Calculated properties

compound & symmetry & case & functional & result \\
\hline
monoclinic Ta$_{2}$As$_{2}$P & Cm, monoclinic & - & AM05 & calculated electronic band gap 0.0 eV \\
orthorhombic TaSe$_{5}$ & Cmcm, orthorhombic & under an applied pressure of 4.5 GPa & rVV10 & density of states N(E) averaged over approximately E$_{F}$ ± 0.4 eV 0.365 states/eV per atom \\